Calculated properties

hexagonal Re$_2$C (P6$_3$/mmc) | LDA | isotropic shear modulus 290 GPa | isotropic Young's modulus 715 GPa | isotropic Poisson's ratio 0.233 | elastic constant C11 794 GPa | elastic constant C12 252 GPa | elastic constant C13 229 GPa